With r²SCAN, we obtain for recoil-free γ-ray resonance absorption by iridium-193 in Y₃IrPd₂Sn₃ (P-62m) an Ir Mössbauer isomer shift with respect to iridium metal of 0.15 mm/s.
With r²SCAN, we obtain for recoil-free γ-ray resonance absorption by iridium-193 in Hf₃Ir₂In₃ (P-62m) an Ir Mössbauer isomer shift with respect to iridium metal of 1.54 mm/s.
With r2SCAN+rVV10, we obtain for recoil-free γ-ray resonance absorption by iridium-193 in IrSe₂F (P3m1) an Ir Mössbauer isomer shift with respect to iridium metal of -0.30 mm/s.
With r²SCAN, we obtain for recoil-free γ-ray resonance absorption by iridium-193 in CaIrSi₂ (Cmcm) an Ir Mössbauer isomer shift with respect to iridium metal of 0.96 mm/s.
Calculations on the 193Ir Mössbauer spectrum of ScMgZrIr (F-43m) with r²SCAN yield an Ir Mössbauer isomer shift with respect to iridium metal of 1.48 mm/s and a QS(Ir) of 0.00 mm/s.
Calculations on recoil-free γ-ray resonance absorption by iridium-193 in Nb₆IrAu (Pm-3) with r²SCAN yield an Ir Mössbauer isomer shift with respect to iridium metal of 1.67 mm/s and a QS(Ir) of 0.00 mm/s.
Calculations on recoil-free γ-ray resonance absorption by iridium-193 in MnIrZn₂ (I4/mmm) with r²SCAN yield an Ir Mössbauer isomer shift with respect to iridium metal of -0.11 mm/s.
With r²SCAN, we obtain for recoil-free γ-ray resonance absorption by iridium-193 in MnFe₁₄Ir (Cmmm) an Ir Mössbauer isomer shift with respect to iridium metal of 0.98 mm/s.
Calculations on recoil-free γ-ray resonance absorption by iridium-193 in IrPd₂Zn₅ (I4/mmm) with r²SCAN yield an Ir Mössbauer isomer shift with respect to iridium metal of -0.79 mm/s.
Calculations on recoil-free γ-ray resonance absorption by iridium-193 in Y₃MgRuIr₂Zn₂ (Amm2) with r²SCAN yield an Ir Mössbauer isomer shift with respect to iridium metal of 2.17 mm/s.
With r²SCAN, we obtain for recoil-free γ-ray resonance absorption by iridium-193 in Rh₄IrPt₇ (P-3m1) an Ir Mössbauer isomer shift with respect to iridium metal of -0.30 mm/s.
Calculations on recoil-free γ-ray resonance absorption by iridium-193 in Rb₂KIrO₆ (Fm-3m) with r²SCAN yield an Ir Mössbauer isomer shift with respect to iridium metal of 3.43 mm/s and a QS(Ir) of 0.00 mm/s.